DFT results

The reaction Ru(EtCp)2 → Ru(EtCp)* + EtCp* (Ru(EtCp)2 = bis(ethylcyclopentadienyl)ruthenium) on amorphous WO3 slab with a surface OH density of 4.1 per nm², modeling the native oxide on tungsten (surface cell area 1.46 nm²) was studied in optB88-vdW//r2SCAN+rVV10 (remark: not checked against measurements; one patch of a glass that a learned potential made), where its reaction energy (from the separated reactants to the adsorbed products) equals 0.39 eV. cyclo[CH2CH2CHCHCH]* → CpH* + H* on W(110) was studied in rev-vdW-DF2 (remark: not checked against measurements), where its reaction energy (each species adsorbed separately) equals -0.63 eV. The etch step (*Ge)2(*GeH)SiH + H(g) → (*Ge)(*GeH)SiH2 + *Ge• (H• breaking the Si-Ge back bond, from the Si side; Ge in place of three of the site's Si neighbours) on silicon (100)-(2×1) with a single hydrogen on each dimer atom (1.18 nm² supercell) was studied in r2SCAN+rVV10 (remark: not checked against measurements), where its reaction energy (from the separated reactants to the product) equals -1.16 eV. The reaction [C6H5S]* + MoO2Cl2 → Cl* + [C6H5S]MoO2Cl at a full inhibitor layer of benzenethiol (bound by PhSH + OH* → C6H5S* + H2O; 2.7 per nm²) on amorphous Al2O3 surface with an OH density of 7.2 nm⁻² (surface cell area 1.11 nm²) was studied in HSE06-D3(BJ)//r2SCAN+rVV10 (remark: not checked against measurements; one patch of a glass that a learned potential made; the slab has a lower form), where its reaction energy (from the separated reactants to the adsorbed products) equals -1.71 eV and its reaction energy (from the separated reactants to the separated products) equals -0.09 eV. Within rev-vdW-DF2//r2SCAN+rVV10, the reaction Hf(NMe2)4 → Hf(NMe2)3* + NMe2* (Hf(NMe2)4 = tetrakis(dimethylamido)hafnium) on amorphous HfO2 surface with an OH density of 6.7 nm⁻² (surface cell area 1.19 nm²) (remark: not checked against measurements; one patch of a glass that a learned potential made) is found to have a reaction energy (from the separated reactants to the adsorbed products) of -0.70 eV. the reaction MoCp2* → Mo(cyclo[CCHCHCHCH])(Cp)* + H* on Mo(321) was studied in RPBE//rev-vdW-DF2 (remark: this method puts whole depositions too far uphill), where its reaction energy (each species adsorbed separately) equals -1.01 eV. Within rev-vdW-DF2, the reaction Ni(CH3N(CH3)CH2C(CH3)O)(dmap)* → Ni(dmap)* + CH3N(CH3)CH2C(CH3)O* on Ni-terminated δ-Ni2Si(100) (axes b < a < c) (dmap: 1-dimethylamino-2-propoxide) (remark: this method puts whole depositions too far uphill) is found to have a reaction energy (each species adsorbed separately) of -0.66 eV. The etch step HBr(g) → Br (on 2 Cu) + H (on 3 Cu) (HBr breaking its H-Br bond) on pristine Cu(110) surface (1.08 nm² supercell) was studied in RPBE//r2SCAN+rVV10 (remark: not checked against measurements), where its reaction energy (from the separated reactants to the product) equals -1.18 eV.